We ran PBEsol on Sn2ScKO6 [P4/mmm, tetragonal] and found that its volume is 13 Å³ per atom.
We ran r2SCAN on B11 CuTi (remark: doubtful: it includes the strain energy of another functional's geometry) and found that its energy relative to the CuPt type structure is -295.3 meV/atom.
We ran PBE+U on Nb2CrCsO7 [Pmc2_1, orthorhombic] and found that its lattice constant a is 11.34 Å, its lattice constant b is 5.231 Å and its lattice constant c is 5.469 Å.
We ran PBEsol on cesium sodium scandium chloride (Cs2NaScCl6) [P4/mmm, tetragonal] (at 8 GPa) (remark: doubtful) and found that its electron effective mass is 1.36 electron masses.
When a two-dimensional (2D) nanosheet of Mo3WSSe7 (-2% biaxial strain in its plane) is calculated with PBE+SOC (remark: doubtful), the electron affinity is 3.8 eV.
When Tl2TaNbS5O [Pmmm] (at 3 GPa) is calculated with SCAN (remark: doubtful), the density of states at the Fermi level is 0.172 states/eV per atom.
We ran r2SCAN on AlB5N6 [P-62m, hexagonal] (+3% uniaxial strain along [1-100], other dimensions held) and found that its hole mass (harmonic mean over directions) is 1.119 m_e.
When AlCuTa [Amm2, orthorhombic] (at 6 GPa) is calculated with r2SCAN, the density of states within about 0.4 eV of the Fermi level is 0.510 states/eV per atom.
When AlGaPSb [R3m, rhombohedral] is calculated with LDA (remark: doubtful), the density of states within about 0.2 eV of the Fermi level is 0.037 states/eV per atom.
We ran r2SCAN on YFe3 [R-3m] (+0.75% uniaxial strain along [0001]) and found that its volume is 16 Å³ per atom.
We ran PW91 on In3Na3P2 [Pmmm, orthorhombic] and found that its density of states within about 0.2 eV of the Fermi level is 0.473 states/eV per atom.
When B2 HgLi is calculated with PBEsol, the density of states within about 0.2 eV of the Fermi level is 0.297 states/eV per atom and the mean Fermi velocity is 11.85 10⁵ m/s.
When ZrSiCSn [P3m1, trigonal] is calculated with PET-OMat-S (machine-learned potential) (remark: doubtful: the cell's symmetry or starting geometry may have kept it from a lower structure), the lowest optical phonon at the zone centre (negative if imaginary) is 71.39 cm⁻¹.
When ZnCdSiGeO6 [R3, rhombohedral] is calculated with PBEsol, the density is 5.769 g/cm³, the mean distance to the nearest neighbour is 1.861 Å, the lattice constant a is 4.967 Å, the lattice constant c is 15.13 Å and the mean distance from the Si site to its 6 nearest neighbours is 1.814 Å.
We ran PBE+D3(BJ) on ordered Mg0.5Zn0.5Te [P3m1, trigonal] and found that its formation energy is -0.6 eV per atom.
When FeCdBaH6 [F-43m, cubic] is calculated with PET-OMat-S+D3(BJ) (machine-learned potential), the volume is 11 Å³ per atom.
When Ge2SbGaTe5 [P3m1, trigonal] (-1% biaxial strain in the (0001) plane) is calculated with vdW-DF-cx, the density of states within about 0.2 eV of the Fermi level is 0.314 states/eV per atom.
We ran PET-OMat-S (machine-learned potential) on Ge5Se4Te [C2/m] (at 1 GPa) and found that its volume is 23 Å³ per atom.
We ran rVV10 on Ti2HfSr3O9 [P4/mmm, tetragonal] (-1% biaxial strain in the (001) plane) and found that its calculated smallest direct gap is 2.066 eV.
When A15 triniobium germanide [Pm-3n, cubic] is calculated with r2SCAN+rVV10, the density of states within about 0.2 eV of the Fermi level is 1.300 states/eV per atom.
When hcp elemental iron (+3.38% shear strain between [1-100] and [11-20]) is calculated with PBE, the density of states within about 0.2 eV of the Fermi level is 1.139 states/eV per atom, the mean Fermi velocity is 3.899 10⁵ m/s, the energy relative to the unstrained cell is 6.714 meV/atom and the shear stress is 6.151 GPa.
We ran PBEsol on Ti2CN [R-3m, rhombohedral] and found that its density of states within about 0.2 eV of the Fermi level is 0.316 states/eV per atom and its mean Fermi velocity is 6.244 10⁵ m/s.
When Zr2LaNaO6 [I-42m, tetragonal] is calculated with SevenNet-l3i5 (machine-learned potential), the formation energy is -3.1 eV per atom.
When NaRbHI [P4mm, tetragonal] (+2% uniaxial strain along [001]) is calculated with SevenNet-0 (machine-learned potential), the energy relative to the unstrained cell is 0.777 meV/atom and the uniaxial stress, positive in tension is 0.341 GPa.
When aluminum monophosphide (AlP) [P6_3/mmc, hexagonal] is calculated with LDA, the volume is 24 Å³ per atom.
When γ-trigermanium tetranitride [Fd-3m, cubic] is calculated with revTPSS, the energy relative to the P63/m structure is -7.30 meV/atom.
We ran LDA on C49 zirconium disilicide and found that its density of states within about 0.2 eV of the Fermi level is 0.225 states/eV per atom.
We ran PBEsol on WNbSi4 [P2_1/m, monoclinic] (-1.2% biaxial strain in the (001) plane) and found that its lattice constant a is 4.543 Å, its lattice constant b is 4.514 Å, its lattice constant c is 7.962 Å, its density is 7.914 g/cm³, its mean distance to the nearest neighbour is 2.608 Å and its shortest distance from W to its first shell of neighbours is 2.609 Å.
We ran SCAN on BeSe [P63/mmc] and found that its energy relative to the zinc blende structure is 559.4 meV/atom.
When BiLiGe2O6 [P4/mmm, tetragonal] is calculated with PBE (remark: without LO-TO splitting), the highest zone-center phonon is 817 cm⁻¹.
We ran MACE-MPA-0 (machine-learned potential) on ordered Al0.6Ga0.4N [R-3m, rhombohedral] and found that its formation energy is -0.8 eV per atom.
We ran PBE on CuSnPF [P4/mmm, tetragonal] and found that its formation energy is -0.7 eV per atom.